Relaxed structures from a DFT study of Be on C's site next to interstitial H in C (Fd-3m)

They can include metastable forms and reference structures, such as a clean host or a free molecule. Learned potentials proposed many of the starting structures, and made any amorphous part.

A periodic cell (BeC511H, charge -1), relaxed in r2SCAN:
513
Lattice="0 0 14.239 0 -14.239 0 14.239 0 0" pbc="T T T"
C 1.781 -12.46 -0.001
C 5.339 -12.459 -0.001
C 8.898 -12.46 0
C 12.458 -12.459 0
C 3.56 -10.68 -0.001
C 7.117 -10.68 -0.001
C 10.679 -10.679 0.002
C 5.338 -8.899 -0.001
C 8.896 -8.899 -0.001
C 3.559 -7.119 0
C 7.117 -7.119 -0.001
C 1.779 -5.339 0.002
C 5.339 -5.339 -0.001
C -0.001 -3.557 -0.001
C 3.56 -3.558 0
C 7.118 -3.558 -0.001
C 1.78 -1.778 -0.001
C 5.339 -1.779 -0.001
C 8.898 -1.778 -0.001
C 12.459 -1.778 -0.001
C 0 0.001 -0.001
C 3.56 0.001 -0.001
C 7.118 0 -0.001
C 10.678 0.001 -0.001
C 13.408 -8.068 0.833
H 12.293 -6.953 0.79
C 11.501 -6.161 0.777
C 4.45 -13.35 0.89
C 8.008 -13.35 0.89
C 0.89 -13.348 0.89
C 11.568 -13.349 0.89
C 2.674 -11.573 0.89
C 6.228 -11.57 0.89
C 9.786 -11.571 0.89
C 13.348 -11.569 0.89
C 0.901 -9.801 0.894
C 4.449 -9.789 0.89
C 8.005 -9.792 0.889
C 11.567 -9.788 0.892
C 2.669 -8.008 0.89
C 6.228 -8.01 0.889
C 9.784 -8.008 0.889
C 0.889 -6.228 0.892
C 4.449 -6.229 0.89
C 8.008 -6.23 0.889
C 2.672 -4.446 0.89
C 6.229 -4.449 0.889
C 9.788 -4.449 0.89
C 13.348 -4.445 0.889
C 0.892 -2.666 0.889
C 4.451 -2.668 0.89
C 8.009 -2.669 0.889
C 11.569 -2.668 0.889
C 2.671 -0.888 0.89
C 6.229 -0.89 0.89
C 9.788 -0.89 0.889
C 13.349 -0.888 0.889
C -0.001 -12.459 1.78
C 3.562 -12.461 1.779
C 7.115 -12.462 1.78
C 10.678 -12.46 1.78
C 1.786 -10.686 1.778
C 5.338 -10.68 1.78
C 8.888 -10.689 1.782
C 12.457 -10.678 1.781
C 0.01 -8.91 1.77
C 3.559 -8.899 1.78
C 7.117 -8.9 1.78
C 10.662 -8.914 1.797
C 1.778 -7.118 1.781
C 5.339 -7.119 1.78
C 8.899 -7.121 1.78
C 0.014 -5.322 1.797
C 3.56 -5.338 1.78
C 7.119 -5.34 1.779
C 10.688 -5.348 1.781
C 5.34 -3.559 1.78
C 8.899 -3.56 1.778
C 12.461 -3.559 1.78
C 1.79 -3.548 1.782
C 0.001 -1.778 1.78
C 3.563 -1.776 1.78
C 7.119 -1.78 1.779
C 10.679 -1.78 1.779
C 1.78 0.001 1.78
C 5.34 0 1.78
C 8.898 -0.001 1.78
C 12.459 0.001 1.78
Be 12.53 -7.19 1.962
C 6.228 -13.351 2.669
C 9.788 -13.35 2.67
C 2.67 -13.349 2.67
C 13.349 -13.349 2.67
C 0.89 -11.57 2.67
C 4.449 -11.57 2.67
C 8.002 -11.576 2.669
C 11.567 -11.57 2.671
C 2.67 -9.79 2.67
C 6.228 -9.79 2.67
C 9.77 -9.806 2.666
C 13.344 -9.789 2.673
C 11.484 -8.087 2.75
C 0.89 -8.004 2.673
C 4.449 -8.009 2.67
C 8.007 -8.011 2.671
C 2.671 -6.227 2.671
C 6.229 -6.229 2.67
C 9.794 -6.242 2.674
C 13.427 -6.145 2.75
C 8.011 -4.452 2.669
C 11.581 -4.454 2.674
C 0.907 -4.43 2.666
C 4.45 -4.448 2.67
C 2.676 -2.663 2.669
C 6.23 -2.67 2.669
C 9.791 -2.671 2.669
C 13.351 -2.668 2.671
C 0.891 -0.888 2.67
C 4.451 -0.888 2.669
C 8.009 -0.891 2.669
C 11.569 -0.89 2.67
C 1.779 -12.459 3.56
C 5.338 -12.46 3.56
C 8.896 -12.462 3.561
C 12.458 -12.459 3.56
C 3.559 -10.679 3.56
C 7.115 -10.682 3.561
C 10.674 -10.685 3.563
C 14.236 -10.678 3.56
C 1.779 -8.896 3.56
C 5.338 -8.899 3.56
C 8.891 -8.904 3.564
C 12.436 -8.918 3.582
C 0.019 -7.096 3.582
C 3.56 -7.118 3.56
C 7.118 -7.12 3.56
C 10.66 -7.144 3.584
C 1.786 -5.335 3.563
C 5.34 -5.339 3.56
C 8.903 -5.344 3.558
C 12.484 -5.321 3.584
C 0.004 -3.552 3.564
C 3.563 -3.557 3.561
C 7.121 -3.561 3.559
C 10.683 -3.563 3.558
C 1.782 -1.776 3.561
C 5.341 -1.779 3.56
C 8.9 -1.781 3.559
C 12.46 -1.779 3.56
C 0 0.001 3.56
C 3.56 0.001 3.56
C 7.119 -0.001 3.56
C 10.678 0 3.56
C 8.008 -13.351 4.45
C 4.449 -13.349 4.45
C 2.669 -11.568 4.45
C 0.888 -9.787 4.45
C 9.792 -4.453 4.449
C 6.23 -4.449 4.45
C 4.451 -2.668 4.45
C 8.01 -2.671 4.449
C 6.23 -0.89 4.449
C 9.789 -0.89 4.45
C 0.89 -13.349 4.45
C 11.568 -13.35 4.45
C 6.227 -11.57 4.45
C 9.786 -11.573 4.451
C 13.348 -11.571 4.452
C 4.449 -9.79 4.45
C 8.004 -9.792 4.452
C 11.57 -9.808 4.47
C 2.671 -8.008 4.452
C 6.228 -8.01 4.45
C 9.769 -8.009 4.472
C 13.347 -8.007 4.453
C 0.909 -6.23 4.47
C 4.45 -6.229 4.45
C 8.008 -6.231 4.452
C 11.571 -6.232 4.453
C 2.673 -4.447 4.451
C 13.348 -4.43 4.472
C 0.892 -2.665 4.452
C 11.571 -2.669 4.452
C 2.671 -0.888 4.45
C 13.349 -0.889 4.45
C 1.78 -14.237 5.34
C -0.001 -12.459 5.34
C 3.559 -12.458 5.34
C 7.118 -12.46 5.34
C 10.677 -12.462 5.342
C 1.778 -10.678 5.339
C 5.338 -10.68 5.34
C 8.897 -10.681 5.341
C 3.56 -8.899 5.34
C 7.115 -8.901 5.342
C 10.674 -8.904 5.349
C 14.237 -8.897 5.341
C 5.339 -7.119 5.34
C 12.459 -7.119 5.342
C 0.005 -5.334 5.349
C 3.562 -5.338 5.342
C 7.119 -5.34 5.339
C 10.681 -5.342 5.341
C 1.782 -3.557 5.341
C 5.341 -3.559 5.34
C 8.901 -3.561 5.338
C 0.001 -1.776 5.342
C 3.561 -1.778 5.34
C 7.12 -1.78 5.339
C 10.679 -1.78 5.339
C 5.339 0 5.34
C 8.898 -0.001 5.34
C 12.459 0 5.34
C 12.455 -10.69 5.351
C 1.791 -7.115 5.351
C 8.888 -7.123 5.352
C 12.463 -3.548 5.352
C 9.788 -13.35 6.23
C 2.67 -13.348 6.23
C 6.229 -13.349 6.229
C 13.349 -13.349 6.231
C 0.889 -11.568 6.23
C 4.448 -11.569 6.23
C 8.007 -11.57 6.23
C 11.568 -11.576 6.236
C 2.669 -9.789 6.23
C 6.227 -9.79 6.231
C 9.786 -9.792 6.235
C 13.348 -9.791 6.232
C 0.892 -8.009 6.232
C 4.45 -8.009 6.231
C 8.001 -8.01 6.237
C 11.567 -8.01 6.233
C 2.676 -6.229 6.236
C 6.228 -6.229 6.23
C 9.787 -6.23 6.232
C 13.35 -6.228 6.233
C 0.892 -4.447 6.235
C 4.451 -4.448 6.23
C 8.009 -4.45 6.229
C 11.569 -4.447 6.232
C 2.671 -2.668 6.23
C 6.23 -2.669 6.229
C 9.789 -2.67 6.229
C 13.349 -2.662 6.237
C 0.891 -0.888 6.231
C 4.45 -0.889 6.229
C 8.009 -0.89 6.229
C 11.569 -0.889 6.23
C 0 -14.238 7.12
C 1.779 -12.458 7.119
C 5.338 -12.459 7.119
C 8.898 -12.46 7.12
C 12.458 -12.462 7.123
C -0.001 -10.679 7.121
C 3.559 -10.679 7.119
C 7.117 -10.68 7.12
C 10.677 -10.682 7.123
C 1.78 -8.899 7.121
C 5.338 -8.9 7.12
C 8.895 -8.901 7.123
C 12.458 -8.9 7.121
C 0 -7.118 7.121
C 3.563 -7.118 7.123
C 7.115 -7.12 7.123
C 10.678 -7.12 7.121
C 1.783 -5.337 7.123
C 5.34 -5.339 7.12
C 8.898 -5.339 7.12
C 12.459 -5.338 7.121
C 0.001 -3.556 7.123
C 3.56 -3.558 7.12
C 7.119 -3.559 7.118
C 10.679 -3.559 7.12
C 1.78 -1.778 7.12
C 5.34 -1.779 7.119
C 8.899 -1.78 7.118
C 12.46 -1.775 7.123
C 3.56 0.001 7.119
C 7.119 0 7.119
C 10.678 0 7.12
C 11.568 -13.35 8.011
C 0.89 -13.348 8.009
C 4.449 -13.349 8.009
C 8.008 -13.349 8.009
C 2.669 -11.569 8.009
C 6.228 -11.569 8.009
C 9.787 -11.571 8.011
C 13.348 -11.57 8.01
C 0.89 -9.789 8.01
C 4.448 -9.789 8.009
C 8.007 -9.79 8.011
C 11.568 -9.79 8.01
C 2.67 -8.009 8.01
C 6.226 -8.009 8.011
C 9.787 -8.01 8.01
C 13.349 -8.009 8.01
C 0.891 -6.228 8.01
C 4.451 -6.229 8.011
C 8.007 -6.229 8.009
C 11.568 -6.229 8.009
C 2.671 -4.448 8.011
C 6.229 -4.449 8.008
C 9.788 -4.448 8.009
C 13.349 -4.448 8.01
C 0.891 -2.667 8.011
C 4.45 -2.669 8.009
C 8.008 -2.669 8.008
C 11.568 -2.667 8.009
C 2.67 -0.889 8.009
C 6.229 -0.889 8.009
C 9.788 -0.889 8.008
C 13.349 -0.887 8.011
C 0 -12.459 8.899
C 3.559 -12.459 8.899
C 7.118 -12.459 8.899
C 10.678 -12.46 8.899
C 1.78 -10.679 8.899
C 5.338 -10.679 8.899
C 8.897 -10.68 8.899
C 12.458 -10.68 8.899
C 0 -8.899 8.899
C 3.559 -8.899 8.899
C 7.117 -8.9 8.899
C 10.677 -8.9 8.899
C 1.78 -7.119 8.899
C 5.338 -7.119 8.899
C 8.897 -7.119 8.898
C 12.458 -7.119 8.898
C 0 -5.338 8.899
C 3.56 -5.338 8.899
C 7.117 -5.339 8.898
C 10.678 -5.338 8.898
C 1.781 -3.558 8.899
C 5.339 -3.559 8.899
C 8.897 -3.558 8.897
C 12.459 -3.557 8.898
C 0 -1.777 8.899
C 3.56 -1.779 8.899
C 7.119 -1.779 8.898
C 10.678 -1.778 8.898
C 1.78 0.001 8.899
C 5.339 0.001 8.899
C 8.898 0 8.899
C 12.458 0.001 8.899
C 2.669 -13.348 9.789
C 6.228 -13.349 9.789
C 9.788 -13.349 9.789
C 13.348 -13.349 9.788
C 0.89 -11.569 9.788
C 4.449 -11.569 9.789
C 8.008 -11.57 9.789
C 11.568 -11.57 9.788
C 2.67 -9.789 9.788
C 6.228 -9.789 9.789
C 9.787 -9.79 9.788
C 13.348 -9.79 9.788
C 0.89 -8.009 9.788
C 4.45 -8.009 9.788
C 8.006 -8.01 9.787
C 11.568 -8.009 9.787
C 2.671 -6.228 9.788
C 6.226 -6.229 9.787
C 9.786 -6.228 9.786
C 13.349 -6.228 9.787
C 0.891 -4.448 9.788
C 4.449 -4.448 9.789
C 8.007 -4.448 9.786
C 11.568 -4.447 9.786
C 2.67 -2.668 9.789
C 6.229 -2.669 9.788
C 9.787 -2.667 9.786
C 13.349 -2.667 9.787
C 0.89 -0.888 9.789
C 4.449 -0.889 9.789
C 8.008 -0.889 9.788
C 11.568 -0.887 9.787
C 1.78 -12.459 10.679
C 5.339 -12.459 10.679
C 8.898 -12.459 10.679
C 12.459 -12.461 10.676
C 0 -10.68 10.677
C 3.559 -10.679 10.679
C 7.118 -10.679 10.679
C 10.678 -10.68 10.677
C 1.781 -8.899 10.677
C 5.338 -8.899 10.678
C 8.896 -8.9 10.676
C 12.458 -8.9 10.677
C 0 -7.119 10.677
C 3.561 -7.119 10.676
C 7.114 -7.119 10.674
C 10.676 -7.119 10.675
C 1.781 -5.338 10.677
C 5.338 -5.338 10.678
C 8.895 -5.337 10.673
C 12.458 -5.337 10.675
C 0 -3.557 10.676
C 3.559 -3.558 10.679
C 7.118 -3.558 10.678
C 10.677 -3.555 10.673
C 1.78 -1.778 10.679
C 5.339 -1.779 10.679
C 8.898 -1.778 10.678
C 12.458 -1.774 10.674
C 0 0.001 10.678
C 3.559 0.001 10.679
C 7.118 0.001 10.679
C 10.678 0.001 10.678
C 0.89 -13.349 11.568
C 4.449 -13.349 11.569
C 8.008 -13.349 11.569
C 11.568 -13.349 11.568
C 2.669 -11.569 11.569
C 6.228 -11.569 11.569
C 9.788 -11.569 11.569
C 13.348 -11.574 11.564
C 0.89 -9.79 11.566
C 4.449 -9.789 11.568
C 8.007 -9.79 11.568
C 11.568 -9.792 11.565
C 2.674 -8.008 11.564
C 6.227 -8.009 11.567
C 9.784 -8.01 11.563
C 13.349 -8.009 11.565
C 0.892 -6.228 11.565
C 4.449 -6.229 11.568
C 8 -6.229 11.559
C 11.566 -6.227 11.562
C 2.67 -4.448 11.569
C 6.227 -4.448 11.568
C 9.785 -4.445 11.561
C 13.349 -4.445 11.563
C 0.89 -2.668 11.568
C 4.449 -2.669 11.569
C 8.008 -2.668 11.567
C 11.569 -2.66 11.559
C 2.67 -0.889 11.569
C 6.229 -0.889 11.568
C 9.788 -0.888 11.568
C 13.349 -0.887 11.567
C 8.883 -7.117 12.442
C 10.672 -5.332 12.444
C 12.457 -3.544 12.442
C 0 -12.46 12.457
C 3.559 -12.459 12.459
C 7.118 -12.459 12.459
C 10.678 -12.459 12.459
C 1.78 -10.679 12.458
C 5.338 -10.68 12.458
C 8.898 -10.679 12.459
C 12.46 -10.687 12.45
C 0.001 -8.901 12.453
C 3.56 -8.899 12.457
C 7.116 -8.9 12.457
C 10.677 -8.9 12.453
C 1.788 -7.12 12.45
C 5.338 -7.119 12.458
C 12.457 -7.117 12.451
C 0.001 -5.337 12.453
C 3.56 -5.338 12.459
C 7.116 -5.338 12.456
C 1.779 -3.559 12.459
C 5.339 -3.558 12.458
C 8.897 -3.557 12.456
C 0 -1.777 12.457
C 3.559 -1.779 12.459
C 7.118 -1.779 12.458
C 10.678 -1.776 12.456
C 1.78 0.001 12.458
C 5.339 0.001 12.459
C 8.898 0.001 12.458
C 12.458 0.001 12.458
C 2.67 -13.349 13.348
C 6.229 -13.349 13.349
C 9.788 -13.349 13.348
C 13.348 -13.348 13.348
C 0.89 -11.571 13.348
C 4.449 -11.57 13.348
C 8.008 -11.569 13.349
C 11.568 -11.57 13.347
C 2.671 -9.79 13.348
C 6.227 -9.79 13.348
C 9.788 -9.789 13.349
C 13.345 -9.803 13.334
C 0.903 -8.005 13.334
C 4.449 -8.009 13.348
C 8.004 -8.01 13.345
C 11.563 -8.01 13.336
C 2.671 -6.228 13.347
C 6.228 -6.229 13.348
C 9.761 -6.229 13.319
C 13.35 -6.224 13.336
C 0.889 -4.449 13.349
C 4.45 -4.448 13.348
C 8.006 -4.447 13.347
C 11.568 -4.422 13.319
C 2.67 -2.669 13.349
C 6.228 -2.668 13.348
C 9.787 -2.666 13.347
C 13.349 -2.665 13.345
C 0.89 -0.888 13.348
C 4.449 -0.889 13.349
C 8.008 -0.889 13.348
C 11.568 -0.888 13.348
C 0.001 -10.683 14.237
C 1.783 -8.9 14.237
C 12.472 -8.915 14.225
C 0.016 -7.132 14.225
C 10.635 -7.104 14.193
C 8.893 -5.338 14.233
C 12.444 -5.296 14.193
C 10.678 -3.553 14.233
